Crystal	Space group	System	experiment	Functional	Computed energy gap [eV]
FrCsAgAlCl6	F-43m, cubic	-	-	PBEsol+SOC	2.0
NbRuAs	F-43m	-	-	MS-B86bl	0.5
LiInAs	P-3m1, trigonal	on the lattice of LiInP	-	SCAN+rVV10	0.4
ordered Mg0.2Zn0.8Se	I-4m2, tetragonal	-3% biaxial strain in the (001) plane	-	HSE06 hybrid DFT	2.6
alpha-Ta2C	-	-	band gap 0 eV (a metal, no gap)	HSE06 hybrid DFT	0.0
Zr4CN3	Amm2, orthorhombic	-	-	vdW-DF3-opt1	0.0
LiAg3I4	I-42m	-	-	DD-RSH-CAM	4.1
AuBiOTe	Cmme	-	-	HSE06 hybrid DFT	0.5